Q: What does r2SCAN+rVV10 give for Hg(NH2)Cl (Pmma, #51) (at 300 kelvin)?
A: The median group velocity of heat-carrying phonons along the direction of lowest thermal conductivity is 1.1 km/s and the median τ of heat-carrying phonons along the direction of lowest κ is 7.1 ps.

Task: estimate the r2SCAN+rVV10 result for C4H4Li2O6 (Cc, #9) (at 300 kelvin).
Answer: median group velocity of heat-carrying phonons along the direction of lowest thermal conductivity 1.3 km/s